Calculated properties

We ran DFT (PBEsol) on NbCo5 (P-62m) and found that its mass per unit volume is 9.546 g/cm3, its average nearest-neighbor distance is 2.454 Å, its cell length a is 4.409 Å, its c-axis lattice parameter is 4.004 Å and its average distance from the Nb site to its 12 nearest neighbors is 2.559 Å.
We ran DFT (r2SCAN) on Fe2Co3Mn (P4mm) and found that its mass per unit volume is 8.073 g/cm3, its average nearest-neighbor distance is 2.484 Å, its cell length a is 2.520 Å, its c-axis lattice parameter is 11.12 Å and its average distance from the Mn site to its 12 nearest neighbors is 2.617 Å.
When InTe (Immm) is calculated with DFT (r2SCAN), the mass per unit volume is 6.688 g/cm3, the average nearest-neighbor distance is 2.916 Å, the cell length a is 4.452 Å, the b lattice parameter is 4.454 Å, the c-axis lattice parameter is 12.14 Å and the average distance from the Te site to its 3 nearest neighbors is 3.077 Å. In the lab, InTe (tetragonal, I4/mcm) shows a density of 6.29 g/cm³.
When HfAuAl (Amm2) is calculated with DFT (r2SCAN), the mass per unit volume is 12.38 g/cm3 and the mean Hf–neighbor distance (14 nearest neighbors) is 3.035 Å.
When Al5As2Bi3 (R3m) is calculated with DFT (r2SCAN), the mass per unit volume is 5.359 g/cm3, the average nearest-neighbor distance is 2.588 Å, the cell length a is 4.302 Å, the c-axis lattice parameter is 52.87 Å and the average distance from the Bi site to its 4 nearest neighbors is 2.698 Å.
When Rh$_3$Zn (P$\bar{6}$m2) is calculated with DFT (r2SCAN), the mass per unit volume is 11.37 g/cm3, the average nearest-neighbor distance is 2.637 Å, the cell length a is 2.714 Å, the c-axis lattice parameter is 8.560 Å and the average distance from the Zn site to its 12 nearest neighbors is 2.668 Å.
When Au$_8$WHf (Cmmm) is calculated with DFT (r2SCAN), the mass per unit volume is 18.32 g/cm3, the average nearest-neighbor distance is 2.875 Å, the cell length a is 4.175 Å, the b lattice parameter is 20.16 Å, the c-axis lattice parameter is 4.176 Å and the average distance from the Hf site to its 12 nearest neighbors is 2.891 Å.
When Hf3C (Immm) is calculated with DFT (r2SCAN), the mass per unit volume is 12.44 g/cm3, the average nearest-neighbor distance is 2.255 Å and the mean Hf–neighbor distance (2 nearest neighbors) is 2.258 Å.
We ran DFT (r2SCAN) on TlRb$_2$SbO$_4$ (Imm2) and found that its mass per unit volume is 5.232 g/cm3, its average nearest-neighbor distance is 2.155 Å, its cell length a is 6.209 Å, its b lattice parameter is 8.709 Å, its c-axis lattice parameter is 6.586 Å and its average distance from the Sb site to its 4 nearest neighbors is 1.883 Å.
We ran DFT (r2SCAN) on Fr2AsOClF4 (I4mm) and found that its mass per unit volume is 4.969 g/cm3, its average nearest-neighbor distance is 2.185 Å and its cell length a is 6.891 Å.
When Al$_5$PtCu$_4$ (P4/mmm) is calculated with DFT (r2SCAN), the mass per unit volume is 7.303 g/cm3, the average nearest-neighbor distance is 2.575 Å, the cell length a is 3.046 Å, the c-axis lattice parameter is 14.32 Å and the average distance from the Cu site to its 14 nearest neighbors is 2.748 Å.
When Heusler AlCu$_2$Ti (-1.6% biaxial strain parallel to (001)) is calculated with DFT (r2SCAN), the mass per unit volume is 6.329 g/cm3, the average nearest-neighbor distance is 2.583 Å, the minimum first-shell coordination distance d$_{min}$ of Ti is 2.583 Å, the distance from titanium to the furthest atom in its first coordination sphere is 2.583 Å and the (001) out-of-plane strain is 2.330 %.
We ran DFT (r2SCAN) on NbTi$_2$B$_2$ (P4/mbm) and found that its mass per unit volume is 5.800 g/cm3, its average nearest-neighbor distance is 2.183 Å, its cell length a is 6.136 Å, its c-axis lattice parameter is 3.198 Å and its average distance from the Nb site to its 12 nearest neighbors is 2.680 Å.
We ran hybrid DFT (HSE06) on CdTe (P42/mnm) and found that its mass per unit volume is 5.352 g/cm3, its average nearest-neighbor distance is 2.818 Å, its cell length a is 7.994 Å, its c-axis lattice parameter is 4.661 Å and its average distance from the Te site to its 4 nearest neighbors is 2.848 Å. Measurements on CdTe (F-43m) find a density of 5.85 g/cm³ (300 K).
We ran DFT (r2SCAN) on Al$_4$InSb$_4$As (R3m) and found that its mass per unit volume is 4.465 g/cm3, its average nearest-neighbor distance is 2.628 Å, its cell length a is 4.352 Å, its c-axis lattice parameter is 53.38 Å and its average distance from the Sb site to its 4 nearest neighbors is 2.693 Å.
We ran DFT (r2SCAN) on ZnAu$_4$Ge$_2$ (P4/mmm) and found that its mass per unit volume is 13.05 g/cm3, its average nearest-neighbor distance is 2.721 Å, its cell length a is 4.464 Å, its c-axis lattice parameter is 6.376 Å and its average distance from the Au site to its 12 nearest neighbors is 2.964 Å.